Crystal & System & Theory & Remark & Mean electrostatic potential at the atomic positions in layer 2 referenced to that in layer 1 (bottom layer counted first) [mV] & Mean electrostatic potential at the atomic positions in layer 3 referenced to that in layer 2 (bottom layer counted first) [mV] & Mean electrostatic potential at the atomic positions in layer 4 referenced to that in layer 3 (bottom layer counted first) [mV] & Mean electrostatic potential at the atomic positions in layer 5 referenced to that in layer 4 (bottom layer counted first) [mV] \\
\hline
MoSe$_2$ multilayer of 5 layers stacked AbA CaC AbA BcB CaC & site letters run upward through the stack, cations lowercase and anions uppercase & HSE06 on r²SCAN+rVV10 geometries & not checked against measurements & 53.2 & -46.6 & -48.3 & -54.6 \\